compound  space group  system  theory  remark  change of the net moment by a vacancy [μB]
trigonal PbMn2F6  P-31m  neutral vacant Mn site  r²SCAN+U  -  7
Y3Au4Zn2  Amm2  neutral Zn vacancy  r2SCAN  -  0.00
orthorhombic CaNiIr  Imma  neutral vacant Ca site  r2SCAN  -  -0.71
tetragonal La3Co2B2N3  I4/mmm  neutral vacant N site  r2SCAN  -  0.98
L21 PrAu2In  -  neutral vacant Au site  r2SCAN  4f moments left out  0.00
orthorhombic CaRhSn2  Cmcm  neutral vacant Ca site  r2SCAN  -  0.00
Zr3SnO8  Cmmm  neutral Zr vacancy  r2SCAN  -  2
tetragonal AgIn3As2Se2  P-4m2  neutral vacant Ag site  r²SCAN+rVV10  -  0.00
InSb2Se3  P-3m1  neutral Se vacancy  r²SCAN+rVV10  -  0.00
tetragonal Ag6GeO4(SO4)  I41/amd  neutral vacant O site  r2SCAN  -  0.00
SrAgHg  Pnma  neutral Sr vacancy  r2SCAN  -  0.00
triclinic Gd3CuO6  P-1  neutral vacant Gd site  r2SCAN  -  6